First-principles data

gaseous AlMe2(NiPr2), name: (diisopropylamido)dimethylaluminium | B2GP-PLYP-D3(BJ)//ωB97X-D3(BJ) | vertical ionization energy: 7.82 eV
CCHCH2CCCH2CH2CO/Ir(211) adsorption system | optB88-vdW//rev-vdW-DF2 (remark: the same calculation in rev-vdW-DF2 missed its lab check) | formation energy (against CH4(g), H2O(g) and H2(g)): 6.59 eV
the reaction SiF3I* → SiF2I* + F* on Ni-terminated δ-Ni2Si(100) (axes b < a < c) | optB88-vdW//rev-vdW-DF2 (remark: not checked against measurements; a bond is so stretched that an adsorbate may be little more than its pieces) | reaction energy (each species adsorbed separately): -0.71 eV
one HF molecule on free-standing monolayer h-BN with a six-atom hole (one ring) whose 6 rim atoms each carry one H | transition-state theory on HSE06-D3(BJ) on r2SCAN+rVV10 geometries (remark: not checked against measurements; rough, by a factor of ten or more; no tunnelling) | log10 of the rate of crossing the barrier through the sheet in s⁻¹ (per opening, from the gas at 1 bar, 25 °C): -6.6 | log10 of the rate of crossing the barrier through the sheet in s⁻¹ (per opening, from the gas at 1 bar, 400 °C): 0.0